Computed values

## HfO$_{12}$Ta$_6$ (Imm2)
r²SCAN results
formation energy: -2.8 eV per atom

## Ru2InP (Pmmn)
r²SCAN results
formation energy: -0.4 eV per atom

## FeIr$_2$Sn (I4/mmm)
r²SCAN results
formation energy: -0.1 eV per atom

## InTe$_6$Y$_3$ (R3)
r²SCAN results
formation energy: -1.3 eV per atom

## YSi2 (Cmmm)
r²SCAN results
formation energy: -0.6 eV per atom

## Ni$_2$SnTi$_2$ (P4/mbm)
r²SCAN results
formation energy: -0.5 eV per atom

## AlBaSi (P4/nmm), non-spin-polarized
rev-vdW-DF2 results
formation energy: -0.4 eV per atom

## HfMnCo4 (F-43m)
r²SCAN results
formation energy: -0.3 eV per atom

## GaLa$_2$O$_7$Sb (Imma)
r²SCAN results
formation energy: -2.7 eV per atom

## Al$_2$C$_2$Sm (Pnma)
r²SCAN results
formation energy: -0.2 eV per atom

## platinum digermanide (Fm$\bar{3}$m)
r²SCAN results
formation energy: -0.3 eV per atom

## BNV$_3$ (Pnma)
r²SCAN results
formation energy: -1.0 eV per atom